{"compound": "MgCuAl", "space_group": "I4mm", "method": "PBEsol", "volume per atom [Å³ per atom]": 15.6}
{"compound": "Cd2HgMgS4", "space_group": "Pmm2", "method": "MACE-MPA-0 (machine-learned potential)", "enthalpy of formation [eV atom⁻¹]": -0.71}